Calculated properties

DFT (PBEsol) run on Ag2Pd5Ni (P2/m) finished: electronic density of states near the Fermi level (within about 0.2 eV) = 1.289 states/eV per atom, near-EF spin polarization = -49.83 %, VRH shear modulus G = 59.23 GPa, Young's modulus (Voigt–Reuss–Hill average) = 160.1 GPa, highest spin moment of any atom = 0.938 μ_B, νH = 0.351